According to B3LYP-D4/C-PCM, the second transition state in the aqueous cleavage of the Si-Si bond of Si(SiH3)(OH)2-SiH3 (a cluster model of silicon) by two HF (3 further explicit waters, etchant at 1 mol/L, its parts already together, associative path; at this point: Si-Si breaks and 3 H transfers) has a Si–Si distance to the leaving group of 3.525 Å and an imag. freq. (abs. value) of 47 cm⁻¹. According to B3LYP-D4/C-PCM, the fourth transition state in the aqueous cleavage of the Si-Si bond of Si(OH)3-SiH3 (a cluster model of silicon) by water (helped by ethylenediamine) (3 further explicit waters, etchant at 1 mol/L, associative path; at this point: H transfer) has a Si–Si distance to the leaving group of 4.058 Å and an imag. freq. (abs. value) of 1127 cm⁻¹. At the B3LYP-D4/C-PCM level, the third transition state in the aqueous cleavage of the Si-Si bond of SiH2(OH)-Si(OH)3 (a cluster model of silicon) by HF (3 further explicit waters, etchant at 1 mol/L, associative path; at this point: 3 H transfers) shows a Si–Si distance to the leaving group of 4.062 Å and an imag. freq. (abs. value) of 431 cm⁻¹. According to B3LYP-D4/C-PCM, the first transition state in the aqueous cleavage of the Si-Si bond of Si(GeH3)2(OH)-SiH3 (a cluster model of SiGe) by OH⁻ (3 further explicit waters, etchant at 1 mol/L, associative path; at this point: Si-O forms) has a Si–Si distance to the leaving group of 2.343 Å, an imag. freq. (abs. value) of 50 cm⁻¹, a Si···O distance for the bond being formed of 2.622 Å and a forming bond–leaving group bond angle of 74 deg.